compound	symmetry	system	functional	remark	γ_surf [J m⁻²]
Ti4Ir3	P63/m	(10-10) surface, 12.9 Å film	optB88-vdW	doubtful: it includes the strain energy of another functional's geometry	2.62
lithia (Li2O)	No. 136	(001) face, film thickness 10.7 Å	optB88-vdW	-	1.38
Co1 Ni3	No. 166	(11-20) face, film thickness 4.9 Å	EAM (force field)	-	2.11
Au1 Ga3 Ge2 La3	No. 189	(10-10) face, film thickness 12.6 Å	r2SCAN+D3(BJ)-ATM+SOC	doubtful: it includes the strain energy of another functional's geometry	0.90
MgHfZn2	Fm-3m	(110) surface, 4.6 Å film	SOGGA	doubtful: it includes the strain energy of another functional's geometry	1.38
iridium diboride (IrB2)	No. 59	(100) face, film thickness 7.8 Å	WC	doubtful: it includes the strain energy of another functional's geometry	2.06
Al5 Ni1 Pt3	No. 156	(11-20) face, film thickness 8.3 Å	MS-B86bl	doubtful: it includes the strain energy of another functional's geometry	1.45
Ba1 Ir1 P2 Rh1	No. 119	(100) face, film thickness 7.8 Å	MACE-MPA-0 (machine-learned potential)	doubtful: the cells may differ in a second way, such as a distortion that only some of them made, so their differences needn't come from the stated change	0.86
Ba2 Pt1 Si1	No. 160	(11-20) face, film thickness 4.3 Å	r²SCAN	-	0.54
Al2 S1 Se2	No. 44	(010) face, film thickness 11.3 Å	DFT-LDA	doubtful: it includes the strain energy of another functional's geometry	0.74
Ga1 H1 P1 Rb1	No. 156	(11-20) face, film thickness 3.9 Å	r²SCAN	-	0.39
ordered GeS0.5Te0.5	No. 11	(100) face, film thickness 11.5 Å	HSE	doubtful: the cells may differ in a second way, such as a distortion that only some of them made, so their differences needn't come from the stated change	-0.02
Cr1 Ru3	No. 59	(001) face, film thickness 9.2 Å	r2SCAN+rVV10	-	3.12
W2Fe3P	P63/mmc	(10-10) surface, 12.3 Å film	SevenNet-0 (machine-learned potential)	-	2.55
Fe5 Ni1 Pd3 Pt1	No. 99	(110) face, film thickness 5.6 Å	GGA-PBEsol	-	2.28
In1 Sc1 Zr1	No. 194	(10-10) face, film thickness 13.0 Å	r2SCAN+D3(BJ)-ATM	-	1.63